DFT results

Task: estimate the HSE06 result for GaAl(BO<sub>3</sub>)<sub>2</sub> [C2].
Answer: theoretical lowest direct bandgap 7.02 eV